We ran r²SCAN on ThCd3 (P63/mmc) and found that its interband ε2 (0.5 eV) is 53, its interband ε2 (0.75 eV) is 58, its interband ε2 (1 eV) is 49, its interband ε2 (1.25 eV) is 38, its interband ε2 (1.5 eV) is 25 and its interband ε2 (2 eV) is 17.

We ran r²SCAN on Nb4NiRh4 (I4/mmm) and found that its formation energy is -0.38 eV per atom.